First-principles data

Sb<sub>2</sub>Se<sub>3</sub> (antimony(III) selenide) (Pnma), -1.5% [001] uniaxial strain | PBE+D3(BJ) | hole effective mass (harmonic mean over directions) 0.383 mₑ | E(ε) − E(0) 0.928 meV per atom | uniaxial stress (tension positive) -0.730 GPa
MgCl<sub>2</sub> (anhydrous magnesium chloride) (P4<sub>2</sub>/mnm) | DFT (PBE) | hole effective mass (harmonic mean over directions) 1.587 mₑ